{"formula": "WMoS4", "case": "sheet, +1.5% uniaxial strain in its plane, at right angles to a shortest lattice vector", "xc": "DFT-PBE", "electron affinity (EA) [eV]": 4.23}
{"formula": "SSeW", "case": "isolated sheet", "xc": "DFT-PBEsol", "remark": "doubtful", "electron affinity (EA) [eV]": 3.29}
{"formula": "GaSe (gallium selenide)", "case": "isolated sheet, on the lattice of GaTe", "xc": "MS2", "electron affinity (EA) [eV]": 4.97}
{"formula": "WMoSe4", "case": "sheet, +1.5% biaxial strain in its plane", "xc": "HSE06@PBE", "electron affinity (EA) [eV]": 3.39}
{"formula": "BiScSeTe2", "case": "isolated sheet, +4.8% uniaxial strain along a shortest lattice vector, other dimensions held", "xc": "AM05", "electron affinity (EA) [eV]": 4.78}
{"formula": "BiSbSe3", "case": "sheet, -1% biaxial strain in its plane", "xc": "DFT (LDA)", "remark": "doubtful", "electron affinity (EA) [eV]": 4.87}
{"formula": "PbSnO2 (lead tin oxide)", "case": "isolated sheet, +4% biaxial strain in its plane", "xc": "WC", "remark": "doubtful", "electron affinity (EA) [eV]": 3.29}
{"formula": "BN", "case": "sheet", "xc": "r²SCAN+D3(BJ)", "electron affinity (EA) [eV]": 0.80}